Q: What does r2SCAN+rVV10 give for the band of the antisymmetric deformation of GeH3 bonded to Si (mixed with the antisymmetric deformation of GeH3 bonded to Ge; 2 modes per cell) at the reacting site after the step Ge2H6(g) → GeH3* + GeH3* (at the two atoms of one dimer (bare Si and bare Ge)) on (001) face of silicon (2×1 structure, rest of the surface covered with H) (simulation cell of 2.4 nm²) (remark: the product may have lower forms)?
A: The intensity-weighted band centre (harmonic) is 879 cm⁻¹ and the harmonic frequency with H replaced by D is 625 cm⁻¹.

Q: What does r2SCAN+rVV10 give for the band of the C-C stretch of CH3 bonded to C (mixed with the skeletal bend at C bonded to two C and O; the 3rd highest in wavenumber of 3 such; 2 modes per cell) at the reacting site after the step Cu(acac)2 → Cu(acac)* + acac* on clean Ru(0001) surface (simulation cell of 1.0 nm²) (remark: such values missed their lab check in r2SCAN+rVV10; the product may have lower forms)?
A: The intensity-weighted band centre (harmonic) is 643 cm⁻¹ and the harmonic frequency with H replaced by D is 585 cm⁻¹.